First-principles data

According to r2SCAN meta-GGA, hexagonal MgSc2WN4 (P6_3/mmc, No. 194) has an atomic volume of 10.6 A^3/atom.

At the r2SCAN meta-GGA level, orthorhombic Zr5Pt2Pb (Cmcm, No. 63) shows an atomic volume of 21.2 A^3/atom.

According to r2SCAN meta-GGA, tetragonal TaW2 (I4/mmm, No. 139) has an atomic volume of 16.5 A^3/atom.

At the r2SCAN meta-GGA level, rhombohedral Ti4VC5 (R-3m, No. 166) shows an atomic volume of 9.9 A^3/atom.

At the r2SCAN meta-GGA level, HgBe4Te5 (I-4m2) shows an atomic volume of 24.9 A^3/atom.

At the r2SCAN meta-GGA level, monoclinic Ba2LaAgHf4O12 (Pm, No. 6) shows an atomic volume of 14.0 A^3/atom.

According to HSE06 hybrid DFT, trigonal MgZnO2 (P3m1, No. 156) has an atomic volume of 11.9 A^3/atom.

According to r²SCAN+rVV10, Na3BaNiBi5 (P21/m) (no spin) has an atomic volume of 28.6 A^3/atom.